At the PBEsol ΔSCF on r2SCAN geometries level, the Mg_Ti defect in anatase (TiO₂) (charge -2, atom: Ti with 6 O at 1.87 to 2.04 Å, 3.0 Å from the defect) (remark: such values missed their lab check, which had only other elements) shows a Ti 2p core-level shift (CLS) referenced to the ideal bulk crystal of -0.26 eV.
According to LAK ΔSCF on r2SCAN geometries, a Ti atom (bonded to 1 C at 1.99 Å and 5 N at 2.09 to 2.32 Å; bonded to the added C; 2.0 Å into the electrode from the electrode's outer plane) at interstitial C (in the electrode's outer plane) in a stack of TiN(001)/a-HfO₂/TiN(001) stack with 5.2 extra O atoms per nm² (remark: atoms' shifts narrowly missed their lab check; one small model of the interface; the stack has a lower, rebuilt form; includes a wider rearrangement of the stack; atoms move off their sites) has a Ti 2p chemical shift relative to the same atom in the absence of the defect of -0.15 eV.
At the PBEsol ΔSCF on r2SCAN geometries level, a Ti atom (bonded to 3 O at 1.88 to 2.54 Å and 4 N at 1.97 to 2.38 Å; 2.4 Å from the defect's centre; in the electrode's outer plane) at an N vacancy (in the electrode's outer plane) in a stack of monoclinic ZrO2(010) between TiN(001) electrodes with 5.5 more O per nm² (remark: atoms' shifts narrowly missed their lab check; one small model of the interface; includes a wider rearrangement of the stack; atoms move off their sites) shows a Ti 2p chemical shift relative to the same atom in the absence of the defect of -0.01 eV, a Ti 2p initial-state shift referenced to the same atom without the defect of 0.26 eV and a Ti 2p chemical shift due to final-state effects, relative to the same atom in the defect-free system of -0.27 eV.